Formula & Symmetry & Theory & Result \\
\hline
Mg2MnSbO6 & P1 & r2SCAN+U and HSE06 & strongest IR peak position 496 cm-1; intensity of the strongest IR band 1150 km/mol; total IR intensity 7684 km/mol; max. polar LO freq. 771 cm-1 \\
FeCrF6 & R-3 & r2SCAN+U & rms atomic displacement of iron per Cartesian direction at 0 K 0.039 Å; rms atomic displacement of chromium per Cartesian direction at 0 K 0.038 Å; rms atomic displacement of fluorine per Cartesian direction at 0 K 0.061 Å \\
orthorhombic MnMoN4Sr2 & Pmmn, No. 59 & r2SCAN and HSE06 & strongest IR peak position 650 cm-1; intensity of the strongest IR band 3241 km/mol; total IR intensity 9259 km/mol; max. polar LO freq. 894 cm-1 \\
rhombohedral HfS8Zr3 & R-3m, No. 166 & HSE06 + SOC & ratio of electrical conductivity to relaxation time at 900 K without doping 0.00076 ×10¹⁸ per Ω m s \\